Within ωB97M-V//ωB97X-D3(BJ), the gas-phase dissociative ionization e⁻ + Te(tBu) → Te + tBu⁺ + 2 e⁻ (remark: not checked against measurements) is found to have a thermochemical onset at 0 K of 8.60 eV.

Within DD-r²SCAN, a nearest-neighbor N_O–Cu_i pair in sapphire (Al2O3) (energetically preferred configuration in each charge state) (remark: not checked against measurements) is found to have a relaxation volume ΔV_rel of the 0 charge state of 12.1 Å³, a slope of the defect formation energy versus biaxial strain in the (001) plane (tensile positive) for charge state 0 of -222 meV/%, a rate of change of the formation energy with uniaxial-stress tensile strain along [100], q = 0, lowest value over orientations of -92 meV/% and a dE_f/dε for uniaxial stress ∥ [100] (ε > 0 in tension, q = 0, max. over orientations) of -71 meV/%.

splitting of chemisorbed TaH2 into adsorbed TaH and a hydrogen adatom on Si-terminated TaSi2(10-12) was studied in rev-vdW-DF2 (remark: this method missed its lab check; the surface itself rearranges), where its activation energy from the adsorbed reactant equals 0.57 eV.

the AlCl/Ir(111) adsorption system was studied in detailed balance with unit sticking on RPBE//rev-vdW-DF2 (remark: the same calculation in rev-vdW-DF2 missed its lab check on binding energies), where its desorption rate constant at 200 °C, log10(k/s⁻¹) equals -16.4, its desorption rate constant at 300 °C, log10(k/s⁻¹) equals -10.9 and its desorption rate constant at 400 °C, log10(k/s⁻¹) equals -6.9.

Within HSE06 (partly with r²SCAN force constants) + T-matrix and Boltzmann transport, a vacancy on the O sublattice of rutile SnO2 (P4_2/mnm, tetragonal) (defects of charge +2, no scattering by free electrons or holes, mean over crystal directions) (remark: the same calculation in r2SCAN missed its lab check on dopants that give free carriers; the defect's scattering is probably a little low; a lower structure may have been missed; this charge state may not be the stable one) is found to have a lattice thermal conductivity (LTC) with 1 × 10^17 defects/cm^3 at room temperature of 47.7 W/(m K), a lattice thermal conductivity at room temperature for a defect concentration of 1 × 10¹⁸ cm⁻³ of 47.5 W/(m K), a κ_L at room temperature with 1 × 10¹⁹ defects/cm³ of 45.6 W/(m K), a lattice contribution to the thermal conductivity at room temperature with 1 × 10²⁰ defects per cm³ of 34.6 W/(m K) and a lattice thermal conductivity κ_L (300 K, 1e21 defects/cm³) of 15.4 W/(m K).

Within r²SCAN, an In atom (bonded to 5 O; 2.58 Å from the defect) at an O vacancy (charge +2; the missing O was bonded to 4 In; nearest metals In at 2.0 Å, In at 2.1 Å, In at 2.3 Å, In at 2.6 Å and In at 3.4 Å) in a-In-Zn-O (cation ratio In:Zn = 2:1) (remark: not checked against measurements; a learned potential made the glass; without the cell's charged background, about 0.2 eV higher per unit of positive charge; with the core hole its sign may differ) is found to have an initial-state contribution to the In 1s binding energy shift from the average over In atoms in the defect-free film of -0.03 eV and a defect-induced initial-state shift in the In 1s binding energy of the same atom of 0.01 eV.

An O atom (bonded to 2 In and 2 Zn; 2.80 Å from the defect) at an O vacancy (charge +2; the missing O was bonded to 2 In and 1 Ga; nearest metals In at 2.2 Å, Ga at 2.7 Å, Zn at 2.7 Å, In at 2.7 Å and Zn at 3.0 Å) in amorphous indium gallium zinc oxide with an atomic ratio of In:Ga:Zn = 2:1:1 was studied in r²SCAN (remark: such values missed their lab check; a learned potential made the glass), where its ¹⁷O QCC (C_Q) equals -2.65 MHz and its asymmetry parameter η of the electric field gradient tensor equals 0.42.

Within CCSD(T)//PBE0-D3(BJ), the gas-phase reaction Cu(OEt) → Cu(OH) + C2H4 (remark: not checked against measurements; a large T1 diagnostic) is found to have a reaction enthalpy at 298 K of 50.8 kJ mol⁻¹.

Within r²SCAN, a Zn atom (with a share of the trapped electrons; neighbours O at 2.00, 2.01, 2.14 and 2.15 Å; nearest metal In at 2.72 Å; 5.16 Å from the defect) at an O vacancy holding one H (charge -1; as H on metal; the missing O was bonded to 2 In and 2 Ga; nearest metals Ga at 2.1 Å, In at 2.4 Å, Ga at 2.4 Å, In at 2.8 Å and In at 3.2 Å) in a-InGaZnO4 cooled at a rate of 270 × 10¹² K/s (remark: a learned potential made the glass; it may ionize in a larger cell; metals trap two of the electrons, and in HSE06 such forms are almost never as stable as charge +1; includes a lasting rearrangement of the glass) is found to have a change in atomic-sphere s occupancy Δn_s (same atom, with the defect minus without) of 0.05.

The band of the rock of CH3 bonded to Si (mixed with the wag of SiH2 bonded to C and Si; Si-C stretch of CH3 bonded to Si; the lower in wavenumber of 2 such; one mode per cell) at the reacting site before the step SiH2CH3* → SiH* + CH4(g) (at two bonded surface atoms (Si-SiH2CH3 and Si-H)) on otherwise H-covered Si(110) (1.3 nm² cell) was studied in rev-vdW-DF2 (remark: not checked against measurements), where its IR intensity per cell from the dynamic dipole normal to the surface equals 5.2 km/mol.

TiI4 on Al-terminated Al3Ti(110) was studied in detailed balance with unit sticking on rev-vdW-DF2 (remark: this method missed its lab check on binding energies), where its desorption rate constant at 200 °C, log10(k/s⁻¹) equals -7.6, its desorption rate constant at 300 °C, log10(k/s⁻¹) equals -3.3 and its desorption rate constant at 400 °C, log10(k/s⁻¹) equals -0.3.

Within r²SCAN+rVV10, thiophene adsorbed on α-cristobalite SiO2(101) with 4.9 single silanols per nm² (undissociated, 0.61 molecules/nm²) is found to have a shortest O-H···S hydrogen bond length, from surface H to acceptor S of 2.58 angstrom.

Within r²SCAN on HSE06 geometries, Si_i in beta-Si3N4 (charge -1, spin 1/2, about Cs symmetry, nucleus: Si with 4 N at 1.83 to 1.84 Å and 1 Si at 2.28 Å, 2.28 Å from the atom with the most spin) (remark: the isotropic part lacks core polarization) is found to have an isotropic HFCC of ²⁹Si of 17.8 MHz and a ²⁹Si dipolar hyperfine coupling T (A∥ = a_iso + 2T) of 0.82 MHz.

The reaction Cl* + SiH2Cl2 → H* + SiHCl3 on Cl-terminated Si0.5Ge0.5(100)-(2×1) (one Cl per dimer atom) (lateral cell area 1.22 nm², under 10 Pa of gas) was studied in transition-state theory on rev-vdW-DF2//r²SCAN+rVV10 (remark: this method missed its lab check on sticking probabilities; one random arrangement of the alloy), where its log10 of the net turnover frequency in s⁻¹ at 150 °C, neglecting competing reactions equals -13.0, its log10 of the net turnover frequency in s⁻¹ at 250 °C, neglecting competing reactions equals -10.5, its log10 of the net turnover frequency in s⁻¹ at 350 °C, neglecting competing reactions equals -8.8 and its log10 of the net turnover frequency in s⁻¹ at 450 °C, neglecting competing reactions equals -7.6.

Within scalar-relativistic r²SCAN, a pair of neutral Ge and Au atoms in vacuum (zero of energy at infinitely separated atoms, lowest electronic state obtained) (remark: not checked against measurements) is found to have an energy relative to the separated atoms at R = 0.35 Å of 8716.7 eV, an energy relative to the separated atoms at R = 0.4 Å of 5976.7 eV, an energy relative to the separated atoms at R = 0.45 Å of 4222.1 eV, an energy relative to the separated atoms at R = 0.5 Å of 3023.2 eV, an energy relative to the separated atoms at R = 0.6 Å of 1584.5 eV and an energy relative to the separated atoms at R = 0.7 Å of 886.3 eV.

Within DFT-LDA, AlN (wurtzite), B content 12.5% and Y content 12.5% of cation sites (cell relaxed to zero stress, single Al36B6Y6N48 SQS, lowest-energy polarization inversion path found with no imposed uniformity, 48 f.u.) (remark: not checked against measurements) is found to have a polarization switching barrier of 58.6 meV per formula unit.

aqueous [Zr(C2H3O2)(OH)4(H2O)]⁻ (distorted octahedral, singlet, ligand bound by 1 carboxyl O; ligand, in any protonation state: acetate) was studied in ωB97M-V/SMD//B3LYP-D4 with no outer waters, where its E_HOMO equals -10.193 eV, its LUMO energy level (E_LUMO, potentially a diffuse state) equals 0.754 eV, its ΔG_solv (implicit solvent) equals -304.1 kJ mol⁻¹ and its dipole moment about the center of mass equals 6.84 D.

O_i in Cu (Fm-3m, cubic) (supercell with 108 lattice sites) was studied in r²SCAN, where its QTAIM atomic charge q(O) equals -1.14 e, its d_min(O-Cu) equals 1.97 angstrom, its coordination number of O equals 6, its relaxation volume equals 11.6 Å³ and its isotropic part of the elastic dipole tensor equals 11.8 eV.

Within r²SCAN+rVV10//rev-vdW-DF2, atomic Cl adsorbed on Si-terminated C54-TiSi2(111) (remark: the same calculation in rev-vdW-DF2 missed its lab check) is found to have a ΔE_ads (negative for stable adsorption) of -3.32 eV and a formation energy w.r.t. HCl(g) + H2(g) of -1.05 eV.

Within r²SCAN, Al on Ga's site next to interstitial H in wurtzite GaN (P63mc) (charge -1, Cs symmetry, atom: the defect's H, with 1 Al and 2 Ga as neighbours) is found to have a largest principal self-force constant with all other atoms frozen of 8.73 eV/Å², an on-site force constant along the intermediate principal axis (all other atoms fixed) of 7.91 eV/Å², a lowest eigenvalue of the single-atom Hessian (all other atoms frozen) of 5.87 eV/Å² and a ΔZPE (H − D, harmonic approximation) of 76 meV.

Within ωB97M-V//ωB97X-D3(BJ), gaseous B (name: boron atom) (remark: not checked against measurements) is found to have an EA (adiabatic) of 0.32 eV.

The Nb solute–vacancy exchange jump into a neighboring Mo site of Mo (Im-3m, cubic) (jump distance 2.73 Å, fractional displacement (0.5, 0.5, 0.5)) was studied in GGA-PBEsol (remark: not checked against measurements), where its migration barrier equals 1.16 eV.

A freestanding 0.46 nm (111) film of Al (Fm-3m, cubic) (number of atomic layers: 2, T: 300 K, transport axis: [10-1]) was studied in r²SCAN (remark: not checked against measurements), where its ballistic conductance divided by width (G_b/W) equals 10.1 G₀/nm, its ballistic conductance per unit cross-sectional area equals 1.71 ×10¹⁵ S/m², its ballistic conductance per unit area relative to bulk equals 1.24 and its conductivity relative to bulk at the same constant relaxation time equals 1.05.

the gas-phase reaction Si(CH3)3(OCH3) + SiH(OSiH3)3 → SiH(CH3)3 + Si(OCH3)(OSiH3)3 (second reactant: a molecular model of a hydride; surface modeled: silica) was studied in PW6B95-D3(BJ)//ωB97X-D3(BJ) (remark: not checked against measurements), where its activation enthalpy at 298 K relative to the separated reactants on the singlet surface equals 96.5 kJ mol⁻¹.

A full inhibitor layer of acetic acid (bound by AcOH + OH* → C2H3O2* + H2O) on amorphous Ta2O5 with 4.7 OH per nm² (1.27 nm² cell, 3.9 molecules per nm²) was studied in r²SCAN+rVV10 (remark: one patch of a glass that a learned potential made; the slab has a lower form), where its E_HOMO − E_vac of the slab equals -5.87 eV and its E_CBM − E_vac of the slab equals -2.81 eV.

Within r²SCAN+rVV10, a Si dangling bond (backed by three Si, a centre of the Pb family) near the interface of SiO2 on Si0.75Ge0.25(110) pseudomorphic to Si (0.9 Å into the Si0.75Ge0.25 from interface 1, total charge 0, reaction: Si• + HF → Si-F + H) (remark: one path at one site in one model; the released atom ends up bonded, not free; not checked against measurements) is found to have an IS energy referenced to the separated reactants, neutral dangling bond and gas-phase HF of -0.23 eV, an energy of the transition state with respect to the neutral dangling bond plus free HF of 0.80 eV, a ΔE_FS vs. DB⁰ + HF(g) of -0.37 eV and a reaction energy at infinite separation of reactants and products of 0.18 eV.

Within HSE06-D3(BJ)//r²SCAN+rVV10, the reaction Hf(acac)2* + 2 F* → HfF2(acac)2(g) at the added Hf atom (originally bonded to 6 F) on HfF4 (100) with one HfF4 unit added (surface unit cell of 1.52 nm²) (remark: not checked against measurements) is found to have an energy to desorb the etch product of 2.83 eV.

The reaction O(surface) + F2(g) → 2 F(surface) + 1/2 O2(g) on reconstructed clean β-Ga2O3(010) surface after replacement of 7.3 O atoms per nm² with 2 F each (surface unit cell of 1.37 nm²) was studied in RPBE//r²SCAN+rVV10 (remark: not checked against measurements; a rebuilt layer, which a real surface needn't reach), where its integral reaction energy at this coverage, averaged from zero coverage equals -4.29 eV.

Within HSE, an O vacancy near the interface of amorphous Al2O3 on amorphous InGa3Zn2O8 (2.8 Å into the amorphous InGa3Zn2O8 from interface 2, at a site bonded to 3 Ga + 1 Zn) (remark: one site in one model; one charge is only metastable; a lower structure may be missing; this method missed its lab check) is found to have a (+2/+1) charge transition level above the a-InGa3Zn2O8 VBM of 4.08 eV, an energy from the +2/+1 transition level up to the amorphous InGa3Zn2O8 CBM of -1.22 eV, a (+2/+1) charge transition level above the a-Al2O3 VBM of 3.69 eV and an energy from the +2/+1 transition level up to the amorphous Al2O3 CBM of 1.75 eV.

Within r²SCAN-D4//PBE0-D3(BJ), the gas-phase reaction AlH3(OH2) → AlH3 + H2O (remark: this method missed its lab check) is found to have a bond dissociation energy at 298 K (as an enthalpy) of 82.2 kJ mol⁻¹.

W(CH3)2* + H* → W(CH3)* + CH4* on W(110) was studied in optB88-vdW//rev-vdW-DF2 (remark: the same calculation in rev-vdW-DF2 missed its lab check), where its activation barrier from reactants adsorbed at infinite separation equals 1.90 eV.

Within optB88-vdW//rev-vdW-DF2, the dissociation step *CCCHCC → *CHCC + *C2 on the (110) facet of RhAl terminated by both Al and Rh (remark: the same calculation in rev-vdW-DF2 missed its lab check) is found to have an activation energy from the adsorbed reactant of 1.87 eV.